DFT results

Calculations on a free-standing (100) film of 6 cation layers cut from antipolar orthorhombic (Pbca) Hf0.5Zr0.5O2 (indexed on a 10.0 × 5.2 × 5.1 Å cell, Hf and Zr in alternate planes, with 3 H2O taken up on each face per 27 Å² cell) with r²SCAN+rVV10 (remark: not checked against measurements; some molecules are loosely bound and turn easily; sensitive to the arrangement of H) yield an absolute vacuum-level difference between the two surfaces of 0.00 eV.

Calculations on a free-standing (110) film of 8 cation layers cut from tetragonal (P42/nmc) HfO2 (indexed on a 3.6 × 3.6 × 5.2 Å cell, in-plane lattice relaxed, with areas as cut, bare) with r²SCAN on r²SCAN+rVV10 geometries (remark: not checked against measurements) yield an absolute vacuum-level difference between the two surfaces of 0.09 eV.